{"formula": "titanium disilicide", "sg": "Fddd", "case": "(010) face, outer planes as cut: Si/Ti/Si/Si at depths of 0.0/0.7/1.4/2.1 Å, axes: 4.8 × 8.3 × 8.5 Å", "xc": "RPBE//rev-vdW-DF2", "remark": "not checked against measurements", "work function Φ [eV]": 4.40, "experiment": "TiSi2 (Fddd): work function 3.95 eV"}
{"formula": "gaseous FeF(CO)2⁻", "case": "triplet, anion of: dicarbonylfluoroiron", "xc": "ωB97X-D3(BJ)", "ZPE [eV]": 0.449, "lowest normal-mode frequency (harmonic) [cm-1]": 69, "maximum harmonic wavenumber ν̃_max [cm-1]": 1987}
{"formula": "gas-phase ion-pair formation e⁻ + ZrCpBr → ZrBr⁺ + Cp⁻ + e⁻", "xc": "ωB97M-V//ωB97X-D3(BJ)", "remark": "not checked against measurements", "thermochemical threshold at 0 K [eV]": 9.72}
{"formula": "P solute at the (10-12)[1-210] symmetrical tilt grain boundary in hcp Ru", "case": "one solute atom per 0.69 nm²", "xc": "DFT-r2SCAN", "remark": "this method missed its lab check", "E_seg at the most favorable segregation site, relative to a substitutional site in bulk Ru (negative if bound) [eV]": -1.50}
{"formula": "atomic O adsorbed on Pt(111), with a quarter layer of O in fcc hollows (2×2)", "case": "coverage 0.94 per nm²", "xc": "r2SCAN+rVV10", "shortest O(adsorbate)-Pt(surface) bond length [Å]": 2.00}
{"formula": "amorphous In-Ga mixed oxide with a molar In-to-Ga ratio of 1:2", "case": "Ga atom (neighbours O at 1.79, 1.84, 1.86 and 1.94 Å; nearest metal Ga at 2.83 Å; 4.41 Å from the defect) at an O vacancy (charge +1; the missing O was bonded to 2 In and 2 Ga; nearest metals Ga at 1.7 Å, In at 2.0 Å, In at 2.4 Å, Ga at 2.5 Å and Ga at 3.4 Å)", "xc": "LAK on r2SCAN geometries", "remark": "not checked against measurements; a learned potential made the glass; the isotropic part lacks core polarization; this form is never the stable one in HSE06", "isotropic hyperfine parameter for ⁶⁹Ga [MHz]": 52.3, "⁶⁹Ga principal HFCC (smallest in magnitude) [MHz]": 49.9, "⁶⁹Ga hyperfine principal value (intermediate in magnitude) [MHz]": 50.0, "principal ⁶⁹Ga hyperfine coupling constant of largest magnitude [MHz]": 57.1}
{"formula": "Cu2O(100) with 5.6 bridging OH per nm² (a model of copper's native oxide)", "case": "reaction O-H* + Ru(tmm)(CO)3 → O-Ru(CO)3(tmm·H)* (Ru(tmm)(CO)3 = tricarbonyl(trimethylenemethane)ruthenium) at a full inhibitor layer of ethanol (bound by EtOH + OH* → C2H5O* + H2O; 5.6 per nm²), less one molecule per cell,, 1.43 nm² cell, gas at 10 Pa", "xc": "transition-state theory on r2SCAN+rVV10", "remark": "not checked against measurements; the product can fall back, so it assumes a further step that takes 1 s; with estimated vibrations", "lg(r_net / s⁻¹) per site, competing pathways excluded, T = 150 °C": -21.8, "lg(r_net / s⁻¹) per site, competing pathways excluded, T = 250 °C": -20.3, "lg(r_net / s⁻¹) per site, competing pathways excluded, T = 350 °C": -19.3}
{"formula": "neutral B atom interacting with a neutral K atom in vacuum", "case": "lowest electronic state found, head-on collision, by centre-of-mass energy", "xc": "scalar-relativistic PBE0", "remark": "not checked against measurements", "r_min at 1 eV [Å]": 1.829, "r_min at 3 eV [Å]": 1.598, "r_min at 10 eV [Å]": 1.254, "r_min at 30 eV [Å]": 0.989, "r_min at 100 eV [Å]": 0.731, "r_min at 300 eV [Å]": 0.4899}